Simulation summary

[PBEsol] monoclinic Bi4Mn4CaBa [Pm, monoclinic] (remark: not the ground state): bulk modulus B_0 = 44 GPa
[PBEsol] hexagonal MnSe (11-20) surface [P63/mmc, hexagonal], 9.4 Å slab (remark: not the ground state): mean nearest-neighbour distance = 2.517 Å, extent of the slab's atomic coordinates along the surface normal = 7.752 Å, shortest interatomic distance d_min = 2.494 Å
[PBEsol] tetragonal Pt4Fe (100) surface [I4/m, tetragonal], 9.2 Å slab: electronic DOS in a window of about ±0.2 eV centered on the Fermi energy = 1.201 states/eV per atom, DOS spin polarization near E_F = -1.68 %, maximum local spin moment = 3.251 μB
[SevenNet-0 (machine-learned potential)] Y2CoAl4Ge2 [I4/mmm]: arithmetic mean of the Voigt and Reuss shear moduli = 25.66 GPa, VRH-averaged elastic modulus E = 70.07 GPa, elastic stiffness constant C11 = 130.0 GPa, elastic stiffness constant C12 = 75.51 GPa, elastic stiffness constant C13 = 61.71 GPa, elastic stiffness constant C33 = 123.8 GPa